Calculations on a defect pair of S at the C position and a C interstitial in 4H-silicon carbide (C_h site, net magnetic moment 0 μB when the charge is 0 and 1 μB when it is -1) with HSE06 (remark: it has rearranged away from the named sites; from an extrapolated curve; such barriers missed their lab check, and real ones can be far lower) yield a Marcus barrier height for electron trapping at the defect with charge 0 of 0.07 eV. With DD-PBE0 on HSE06 geometries, we obtain for Al on Hf's site next to Nb on Hf's site in monoclinic HfO2 (P21/c) (charge -1, spin 1/2, about C1 symmetry, nucleus: O with 1 Al at 2.10 Å, 2 Hf at 2.15 to 2.35 Å and 1 Nb at 2.24 Å, 2.24 Å from the atom with the most spin) (remark: the sign means little, as η is near 1) a ¹⁷O quadrupolar coupling constant C_Q of 1.55 MHz. Calculations on La migration by the vacancy mechanism in Ni2Si (Pnma) (on Ni's site, paired with a vacancy of Ni, axes b < a < c, rich limits set by the pure elements or spontaneous vacancies, ignoring other compounds) with RPBE on r2SCAN geometries (remark: the same calculation in r2SCAN missed its lab check; the whole cell distorts, so it may depend on the cell's size; diffusion in real samples may be far faster) yield an activation energy of diffusion with equilibrium vacancies, Ni-rich of 1.76 eV and an activation energy of diffusion with equilibrium vacancies, Si-rich of 0.99 eV. With PBEsol ΔSCF on r2SCAN+rVV10 geometries, we obtain for a Cl atom (bonded to Mo, and to Y of the surface; Cl-Mo 2.67 Å, Cl-surface Y 2.77 Å) of intact adsorbed MoO2Cl2 on adsorbate-free Y₂O₃(111) in the bixbyite structure (coverage 0.52 × 10¹⁴ cm⁻²) (remark: its lab check passed, but had no case like this; partly dissociated, with a bond stretched by over 18%; at best metastable, as a reacted form is lower) an E_B(Cl 2p3/2) (adsorbate-free surface E_vac = 0, calibrated to one experimental line) of 203.44 eV.